First-principles data

According to SCAN, wurtzite silicon carbide (101̄0) (13.3 Å thick hydrogen-passivated film) (remark: doubtful: it includes the strain energy of another functional's geometry) has a γ (relative to bulk and molecular H₂) of -0.021 J/m².
At the PET-MAD-S 1.6 (machine-learned potential) level, Sn₂SiGe₃ (112̄0) [P3m1] (8.4 Å thick hydrogen-passivated film) shows a γ (relative to bulk and molecular H₂) of 0.415 J/m².
At the GGA-PBE level, SnSi₂Ge₃ (100) [I4̄m2] (4.1 Å thick hydrogen-passivated film) (remark: doubtful: it includes the strain energy of another functional's geometry) shows a γ (relative to bulk and molecular H₂) of 0.269 J/m².
According to GGA-PBEsol, SnSi₂ (010) [Imm2] (12.4 Å thick hydrogen-passivated film) (remark: doubtful: it includes the strain energy of another functional's geometry) has a γ (relative to bulk and molecular H₂) of 0.326 J/m².